Ca₂BiZnO₅ [Cmc2₁] was studied in DFT-r2SCAN, where its number of electrons in occupied 6s states per Bi atom equals 1.5, its occupied Bi 6s band center relative to the valence band maximum equals -9.11 eV, its number of electrons in occupied 6p states per Bi atom equals 1.3, its occupied Bi 6p band center relative to the valence band maximum equals -4.68 eV, its number of electrons in occupied 3d states per Zn atom equals 9.9 and its occupied Zn 3d band center relative to the valence band maximum equals -5.12 eV.
MnAuSb₂ [Pm] was studied in DFT-r2SCAN, where its number of electrons in occupied 3d states per Mn atom equals 5.5, its E_F-referenced center of mass of the occupied Mn 3d partial DOS equals -3.45 eV, its number of electrons in occupied 5d states per Au atom equals 9.6, its E_F-referenced center of mass of the occupied Au 5d partial DOS equals -5.12 eV, its number of electrons in occupied 5s states per Sb atom equals 1.8 and its E_F-referenced center of mass of the occupied Sb 5s partial DOS equals -9.35 eV.
HfRhIrSn [F4̄3m] was studied in DFT-r2SCAN, where its number of electrons in occupied 5s states per Sn atom equals 1.3, its E_F-referenced center of mass of the occupied Sn 5s partial DOS equals -9.34 eV, its number of electrons in occupied 5p states per Sn atom equals 2.8 and its E_F-referenced center of mass of the occupied Sn 5p partial DOS equals -4.83 eV.
Ca₂LaGaO [P4/mmm] was studied in DFT-r2SCAN, where its number of electrons in occupied 5d states per La atom equals 2.2, its E_F-referenced center of mass of the occupied La 5d partial DOS equals -2.23 eV, its number of electrons in occupied 4f states per La atom equals 0.2, its E_F-referenced center of mass of the occupied La 4f partial DOS equals -2.77 eV, its number of electrons in occupied 4s states per Ga atom equals 1.4 and its E_F-referenced center of mass of the occupied Ga 4s partial DOS equals -5.73 eV.
Nb₁₄S₅ [Pnma] was studied in DFT-r2SCAN, where its number of electrons in occupied 4d states per Nb atom equals 4.3, its E_F-referenced center of mass of the occupied Nb 4d partial DOS equals -2.40 eV, its number of electrons in occupied 3p states per S atom equals 4.3 and its E_F-referenced center of mass of the occupied S 3p partial DOS equals -6.63 eV.
Within DFT-r2SCAN, B1 scandium(III) nitride is found to have a number of electrons in occupied 3d states per Sc atom of 1.4, an occupied Sc 3d band center relative to the valence band maximum of -2.58 eV, a number of electrons in occupied 2p states per N atom of 4.3 and an occupied N 2p band center relative to the valence band maximum of -2.52 eV.
CaAuZnSi₂ [I4̄m2] was studied in DFT-r2SCAN, where its number of electrons in occupied 5d states per Au atom equals 9.6, its E_F-referenced center of mass of the occupied Au 5d partial DOS equals -5.80 eV, its number of electrons in occupied 3d states per Zn atom equals 10, its E_F-referenced center of mass of the occupied Zn 3d partial DOS equals -8.01 eV, its number of electrons in occupied 3p states per Si atom equals 3.7 and its E_F-referenced center of mass of the occupied Si 3p partial DOS equals -3.69 eV.
Within r²SCAN+U, MoO(PO₄) [Cc] is found to have a number of electrons in occupied 4d states per Mo atom of 3.5, an occupied Mo 4d band center relative to the valence band maximum of -4.86 eV, a number of electrons in occupied 3p states per P atom of 1.0, an occupied P 3p band center relative to the valence band maximum of -6.31 eV, a number of electrons in occupied 2p states per O atom of 4.9 and an occupied O 2p band center relative to the valence band maximum of -4.08 eV.